DFT results

Q: What does r2SCAN give for orthorhombic Al1 As2 In4 Sb3 (Imm2, No. 44)?
A: The computed band gap is 0.19 eV.

Q: What does HSE06 give for the (1 1 0) facet of tetragonal Pd3 Ti4 V1 (P4/mmm, No. 123) (6.1 Å film)?
A: The computed band gap is 0.00 eV.

Q: What does SCAN give for monoclinic O8 Pb3 Sn1 (Pm, No. 6)?
A: The computed band gap is 0.00 eV.

Q: What does vdW-DF3-opt2 give for a (11-20) surface slab of C1 Zr3 (about 8 Å thick)?
A: The computed band gap is 0.00 eV.

Q: What does HSE06 give for the (11-20) facet of trigonal Al1 In1 P1 Sb1 (P3m1, No. 156) (10.6 Å film)?
A: The computed band gap is 1.38 eV.

Task: estimate the HSE06 result for the (1 0 0) facet of monoclinic Ir1 Si1 Te1 (P2<sub>1</sub>/c, No. 14) (5.8 Å film).
Answer: computed band gap 0.59 eV

Q: What does WC give for the (1 1 0) facet of CsCl-type KF (6.7 Å film) (remark: doubtful: the pseudopotential, basis or grid may have caused an error)?
A: The computed band gap is 5.58 eV.
Experiment gives bulk KF (phase not stated) a band gap of 10.8 eV (single crystal, direct).

Task: estimate the PBEsol result for the (11-20) facet of trigonal Ca2 Cl2 Te1 (P-3m1, No. 164) (9.0 Å film).
Answer: computed band gap 2.71 eV

Q: What does HSE06 give for monoclinic As3 Mg2 Ni10 P1 (C2, No. 5)?
A: The computed band gap is 0.00 eV.

Q: What does PBEsol give for the (10-10) surface of TiMoN2 (P-3m1) (7.4 Å film)?
A: The computed band gap is 0.00 eV.

Task: estimate the HSE06 result for the (1 1 0) facet of cubic As1 Cs2 F6 Rb1 (Fm-3m, No. 225) (13.3 Å film).
Answer: computed band gap 5.06 eV

Task: estimate the LDA result for TaNbCSe2 (Cm).
Answer: computed band gap 0.00 eV